| formula | space group | system | method | remark | energy relative to the R3m order with 40% unlike pairs [meV/atom] |
|---|---|---|---|---|---|
| MgHg2ZnTe4 | R3m | R3m order with 10% unlike pairs | r2SCAN | - | -2.127 |
| Ge2SeTe | Cm | - | vdW-DF2 | doubtful: it includes the strain energy of another functional's geometry | -9.082 |
| NaBiS₂ | R3m, #160 | R3m configuration, 55% heteroatomic pairs | PBEsol | - | 25.22 |
| InBiSe₂ | R3m, #160 | R3m configuration, 55% heteroatomic pairs | LDA | doubtful: it includes the strain energy of another functional's geometry | 23.77 |
| ZrTeFI | R3m | R3m order with 55% unlike pairs | rVV10 | - | 9.959 |
| BaSrLa₂N₂O₂ | R3m, #160 | R3m configuration, 10% heteroatomic pairs | r2SCAN | - | 47.14 |